DFT results

[HSE06] O vacancy plus 2 H close to the interface between SiO2 and 4H-polytype SiC(11-20), at a depth of 0.6 Å in amorphous SiO2 from interface 1 (remark: one site in one model): net spin magnetic moment in charge state +2 = 0.00 μB